Computed values

rhombohedral Ba2SnB6S12 in R-3, no. 148
functional: r²SCAN
volume: 22.7 Å³/atom

V3Ga2C2 in P63/mmc
functional: r²SCAN
volume: 11.9 Å³/atom

trigonal Ti5O(AsO4)6 in P-31c, no. 163
functional: HSE06
volume: 16.4 Å³/atom

orthorhombic MgMnGa2N4 in Pmn2_1, no. 31
functional: r²SCAN
volume: 11.6 Å³/atom

hexagonal Hf2PN2 in P6_3/mmc, no. 194
functional: r²SCAN
volume: 14.5 Å³/atom

NaMoO3 in Cmcm
functional: SCAN
volume: 12.0 Å³/atom

CaLa23V7BO48 in Pm
functional: HSE06
volume: 15.8 Å³/atom

triclinic Hf10C9 in P-1, no. 2
functional: r²SCAN
volume: 13.2 Å³/atom

Be2GeO4 in R-3
functional: r²SCAN
volume: 9.4 Å³/atom

hexagonal Re4C2N in P6_3/mmc, no. 194
functional: r²SCAN
volume: 10.7 Å³/atom

Ba38LaMoBi16O16 in I4/mmm
functional: r2SCAN+rVV10
volume: 33.4 Å³/atom

rhombohedral K7LiPb8O12 in R3, no. 146
functional: r²SCAN
volume: 21.3 Å³/atom

rhombohedral Zr5C3S2 in R-3m, no. 166
functional: r²SCAN
volume: 15.0 Å³/atom

tetragonal LiRe2Al5 in P4/mmm, no. 123
functional: r²SCAN
volume: 14.5 Å³/atom

orthorhombic PrNiGe3 in Cmmm, no. 65
functional: r²SCAN
volume: 18.9 Å³/atom

triclinic AgSb16F47 in P1, no. 1, treated as non-magnetic
functional: optB86b-vdW
volume: 16.4 Å³/atom